Computed values

| Crystal | System | Method | Remark | N(E_F) in cation plane 7 [per eV per cation] | N(E_F) in cation plane 8 [per eV per cation] |
|---|---|---|---|---|---|
| short-circuited W(110)/Pca2_1-Hf0.5Zr0.5O2(001)/W(110) heterostructure | 8 cation planes thick, ordered alloy, bcc W strained to fit the film, single domain, polarization counted from cubic fluorite, with Ge in place of all the outermost cations at its top interface, polarized toward the top interface, planes counted from the interface that the polarization points away from | r2SCAN+rVV10 | not checked against measurements; an interface reacted | 0.015 | 0.079 |